At the r2SCANh level, SrLa2Ga2O7 [I4/mmm] shows an enthalpy of formation of -3.00 eV per atom.
At the GGA-PBEsol level, rock-salt LaTe shows an enthalpy of formation of -1.60 eV per atom. As measured, it has a formation enthalpy of -279.2 kJ/mol (298 K, Knudsen effusion mass spectrometry).
According to r²SCAN, FePtSi [Pnma] has an enthalpy of formation of -0.42 eV per atom.
According to r2SCAN+rVV10, In2Se3 [I41/amd] has an enthalpy of formation of -0.67 eV per atom. Experiment gives In2Se3 (phase not stated) a formation enthalpy of -82 kcal/mol (298 K).
According to r²SCAN, SrTaF7 [Cmcm] has an enthalpy of formation of -3.77 eV per atom.
At the r²SCAN level, SrZrF6 [P42/m] shows an enthalpy of formation of -4.12 eV per atom.
At the r²SCAN level, KCu5S4 [P-4m2] shows an enthalpy of formation of -0.48 eV per atom.
According to r²SCAN, Sr3N2Te [R3c] has an enthalpy of formation of -0.86 eV per atom.
At the r2SCAN+U level, MnVO4 [Cmmm] shows an enthalpy of formation of -2.17 eV per atom.
At the r²SCAN level, La2LuIr [Pnma] (no spin) shows an enthalpy of formation of -0.53 eV per atom.
According to r²SCAN, HfNbNi4Si4 [P4/mmm] has an enthalpy of formation of -0.68 eV per atom.
At the r²SCAN level, ordered K0.5Na0.5BH4 [R-3m] shows an enthalpy of formation of -0.42 eV per atom.